Calculated properties

At the vdW-DF-C09 level, Sr3CaZn2W2O12 in P1 shows a mixing energy relative to Sr2ZnWO6 and Ca2ZnWO6 in the P21/c structure of 9.100 meV per atom.

According to RPBE, SrCaZnWO6 in Pc (remark: doubtful: it includes the strain energy of another functional's geometry) has a mixing energy relative to Sr2ZnWO6 and Ca2ZnWO6 in the P21/c structure of 8.415 meV per atom.